Q: What does AM05 give for HgPb4S3Se2 (R3m, rhombohedral)?
A: The hole effective mass (harmonic mean over directions) is 0.378 m_e.

Task: estimate the AM05 result for Cs3KH4 (Cmmm) (remark: doubtful).
Answer: hole effective mass (harmonic mean over directions) 0.726 m_e

Task: estimate the r2SCAN result for Sr3PCl3 (Pm-3m, cubic).
Answer: hole effective mass (harmonic mean over directions) 0.461 m_e, Voigt–Reuss–Hill shear modulus 24.17 GPa, Hill-averaged Young's modulus 59.55 GPa, C11 89.86 GPa and C12 10.62 GPa

Q: What does r2SCAN give for BiScOS2 (Ima2, orthorhombic)?
A: The hole effective mass (harmonic mean over directions) is 1.497 m_e.

Task: estimate the r2SCAN result for InSb2Se (P-1) (remark: doubtful).
Answer: hole effective mass (harmonic mean over directions) 0.553 m_e

Task: estimate the PBEsol result for Al2B4As3PSb2 (Cm, monoclinic).
Answer: hole effective mass (harmonic mean over directions) 0.256 m_e, Voigt–Reuss–Hill shear modulus 69.29 GPa, Hill-averaged Young's modulus 168.4 GPa, maximum zone-centre vibrational frequency of the computational cell 673.8 cm-1, enthalpy of mixing ΔH_mix from the P3m1 end members AlB2P2Sb and AlB2As2Sb -21.59 meV/atom and Voigt-Reuss-Hill Poisson ratio ν_VRH 0.215

Q: What does r²SCAN+D3(BJ) give for Sb4SSe3Te2 (R3m, rhombohedral)?
A: The hole effective mass (harmonic mean over directions) is 0.528 m_e.

Task: estimate the MGGAC result for Mg4SiGeO8 (F-43m).
Answer: hole effective mass (harmonic mean over directions) 2.167 m_e

Task: estimate the r2SCAN result for PbSnCa4Te6 (C2/m, monoclinic).
Answer: hole effective mass (harmonic mean over directions) 0.219 m_e, maximum zone-centre vibrational frequency of the computational cell 191.6 cm-1 and enthalpy of mixing ΔH_mix from the Immm end members Ca2SnTe3 and Ca2PbTe3 0.218 meV/atom

Q: What does r2SCAN give for Pb4MgSe5 (C2/m, monoclinic)?
A: The hole effective mass (harmonic mean over directions) is 0.194 m_e.

Task: estimate the r2SCAN result for In5P3Sb2 (I-4m2) (remark: doubtful: the gap is so narrow that the bands may be inverted).
Answer: hole effective mass (harmonic mean over directions) 0.062 m_e

Task: estimate the PBEsol result for Ba2SeH2 (P-3m1, trigonal).
Answer: hole effective mass (harmonic mean over directions) 0.618 m_e, Voigt–Reuss–Hill shear modulus 18.81 GPa, Hill-averaged Young's modulus 47.66 GPa, C11 56.68 GPa and C12 19.28 GPa

Q: What does r2SCAN give for Ca3Sr2BaSi2Cl4 (C2, monoclinic)?
A: The hole effective mass (harmonic mean over directions) is 0.413 m_e, the maximum zone-centre vibrational frequency of the computational cell is 291.2 cm-1 and the enthalpy of mixing ΔH_mix from the Immm end members Ba2SrSiCl2 and SrCa2SiCl2 is 9.281 meV/atom.

Q: What does r2SCAN give for B2S3 (Cmc21)?
A: The hole effective mass (harmonic mean over directions) is 0.482 m_e.

Task: estimate the BEEF-vdW result for CaGa2O4 (Fd-3m).
Answer: hole effective mass (harmonic mean over directions) 3.750 m_e, Voigt–Reuss–Hill shear modulus 37.92 GPa, Hill-averaged Young's modulus 104.3 GPa, C11 156.3 GPa and C12 129.7 GPa

Q: What does r²SCAN+D3(BJ) give for SrBaS2O8 (R-3, rhombohedral)?
A: The hole effective mass (harmonic mean over directions) is 2.349 m_e.